Simulation summary

Q: What does r²SCAN give for an O atom (bonded to 3 In and 1 Zn; 3.05 Å from the defect) at an O vacancy (charge 0; the missing O was bonded to 3 In; nearest metals In at 1.6 Å, In at 1.9 Å, In at 2.1 Å, In at 3.6 Å and In at 3.6 Å) in amorphous InZnO_x (In/Zn = 5/1) (remark: not checked against measurements; a learned potential made the glass; with the core hole its sign may differ)?
A: The O 1s XPS binding energy shift (initial-state approximation) referenced to the mean of all O sites in the defect-free film is -0.16 eV and the initial-state ΔBE(O 1s) vs. the same atom without the defect is 0.09 eV.

Task: estimate the r²SCAN+rVV10 result for SiMeCl3 adsorbed on bare monoclinic HfO2(-111) (coverage 0.76 per nm², intact) (remark: at best metastable, as a reacted form is lower in r2SCAN+rVV10).
Answer: min. d(Cl–Hf), adsorbate Cl to surface Hf 2.64 Å, min. d(Si–O), adsorbate Si to surface O 1.71 Å, largest Si-Cl bond length change, adsorbed minus free molecule 0.205 Å, largest Si-C bond length change, adsorbed minus free molecule 0.028 Å and largest C-H bond length change, adsorbed minus free molecule 0.002 Å

Q: What does r²SCAN-D4//ωB97X-D3(BJ) give for the gas-phase dissociative electron attachment e⁻ + YCl2(NMe2) → YCl2⁻ + NMe2 (remark: not checked against measurements)?
A: The thermochemical threshold E$_{th}$(0 K) is 2.42 eV.

Task: estimate the r²SCAN ΔSCF on r²SCAN+rVV10 geometries result for a surface Zn atom (bonded to 3 O, and to Cl of the adsorbate; 1.4 Å below the adsorbate-free surface's top heavy atom; Zn-O 1.92 to 1.96 Å, Zn-adsorbate Cl 2.41 Å) beside intact adsorbed HfCl4 on hydroxylated wz-ZnO(0001) (5.6 μ-OH nm⁻²) (coverage 0.92 per nm²) (remark: its lab check passed, but had no case like this; the slab has an unscreened polarization field; the slab's own field lowers the top's lines by roughly 0.2 eV against the substrate's; a bond of the surface opens).
Answer: ΔBE(Zn 2p3/2) vs. the substrate peak 0.43 eV and Zn 2p3/2 initial-state shift vs. the substrate line 0.41 eV